- lead lanthanum oxide (Pb4La2O7) (space group P-1): Meep, on r2SCAN+rVV10 with the gap of HSE06 efficiency of a flat lens's zone at 633 nm 48.4 %
- tin selenide (SnSe2) (space group Fdd2): Meep, on r2SCAN with the gap of HSE06 efficiency of a flat lens's zone at 633 nm 71 %
- β-MgMoO4: Meep, on r2SCAN with the gap of HSE06 efficiency of a flat lens's zone at 633 nm 23.9 %
- AlCdSbSe (space group R3m): Meep, on r2SCAN+rVV10 with the gap of HSE06 efficiency of a flat lens's zone at 633 nm 45.8 %